compound & symmetry & case & functional & remark & result \\
\hline
Cd7S5Te2 & Cm & Sb atom occupying a Te lattice site (site 2 of 2), 1 in 6 & LDA & - & theoretical HOMO-LUMO gap 0.000 eV \\
Sb4SeTe5 & P-1 & neutral Sb vacancy defect (next to 2 Se and 4 Te), 30-atom cell & PBE+D3(BJ) & - & theoretical HOMO-LUMO gap 0.000 eV \\
Ga2PAs & F-43m & neutral P on the Ga site (next to 4 P), 32-atom cell & rSCAN & - & theoretical HOMO-LUMO gap 0.000 eV \\
ZnNi3O4 & R-3m & neutral Ni vacancy, 32-atom cell & WC & - & theoretical HOMO-LUMO gap 0.000 eV \\
Cd6S3SeTe2 & P3m1 & P atom occupying a Te lattice site (site 1 of 2), 1 in 6 & PBE+D3 & - & theoretical HOMO-LUMO gap 0.000 eV \\
Hg2Cd4SSe5 & P3m1 & Bi atom occupying a Se lattice site (site 2 of 5), 1 in 15 & PBE & doubtful: the moment doesn't fit the electron count, so bands are partly filled on this k-mesh & theoretical HOMO-LUMO gap 0.000 eV \\
Al4P3As & R3m & neutral As vacancy defect, 32-atom cell & r2SCAN & - & theoretical HOMO-LUMO gap 0.000 eV \\
InSe & Pnnm & Cl atom occupying a Se lattice site, 1 in 16 & PBEsol & doubtful & theoretical HOMO-LUMO gap 0.000 eV \\
Si2GeN4 & P2_1/m & C atom occupying a N lattice site (site 3 of 4), 1 in 16 & PBE & doubtful & theoretical HOMO-LUMO gap 0.584 eV \\
Al3InO6 & R3 & N atom occupying an O lattice site (4-fold site), 16.7% N & HSE06 & - & theoretical HOMO-LUMO gap 2.175 eV; total spin magnetic moment of the cell 1 μB; largest local spin magnetic moment μ_spin 0.562 μB \\
Ga2TeSe & P-6m2 & - & PBE+D3 & - & theoretical HOMO-LUMO gap 0.080 eV \\
CdO & Fm-3m & Cr atom occupying a Cd lattice site, 12.5% Cr & AM05 & doubtful: the moment doesn't fit the electron count, so bands are partly filled on this k-mesh & theoretical HOMO-LUMO gap 0.000 eV \\
Cd6SSe4Te & P3m1 & - & PBE & - & theoretical HOMO-LUMO gap 0.023 eV \\
Sn2STe & R-3m & - & SCAN & - & theoretical HOMO-LUMO gap 0.040 eV \\
Ga2AlInSb4 & Pmm2 & Si atom occupying an Al lattice site, 1 in 4 & PBE & - & theoretical HOMO-LUMO gap 0.000 eV \\
GeSi9 & R3m & neutral Si vacancy defect (site 8 of 9), 40-atom cell & GFN1-xTB (tight binding) & - & theoretical HOMO-LUMO gap 0.000 eV \\